monoclinic K2CuPdCl6 in P2_1 by r²SCAN+rVV10 → V/N 24.3 A^3/atom
cubic KYPdSn in F-43m by r2SCAN → V/N 22.7 A^3/atom
orthorhombic Na3TaS4 (sodium tetrathiotantalate) in Cmc2_1 by PBE → V/N 23.9 A^3/atom
hexagonal BaRh3PbBi in P-6m2 by r2SCAN → V/N 22.4 A^3/atom
tetragonal SrLaAsTe in P4/nmm by r²SCAN+rVV10 → V/N 32.9 A^3/atom
monoclinic Na2Fe(O2)(PO4) in P2_1/m by r²SCAN+U → V/N 11.2 A^3/atom
Cs2NiVCl6 in I4/mmm by PBE → V/N 25.7 A^3/atom
VMo in Cmmm by r2SCAN → V/N 14.4 A^3/atom
Mn4GeS2 in I4/mmm by r2SCAN → V/N 19.4 A^3/atom
orthorhombic EuY2O4 in Cmcm by r2SCAN → V/N 14.6 A^3/atom
orthorhombic Ba4CoTi3O11 in Cmm2 by r2SCAN → V/N 13.5 A^3/atom
PbLa2Se4 in I-42d by HSE06+D3 → V/N 25.7 A^3/atom
orthorhombic BaCaGe in Pnma by r²SCAN+rVV10 → V/N 32.8 A^3/atom
cubic Na3ScO3 in Pm-3m by r2SCAN → V/N 12.7 A^3/atom
orthorhombic RbAgMn3Se4 in Cmm2 by r²SCAN+rVV10 → V/N 27.9 A^3/atom
cubic GdPdAgIn in F-43m by r2SCAN → V/N 20.5 A^3/atom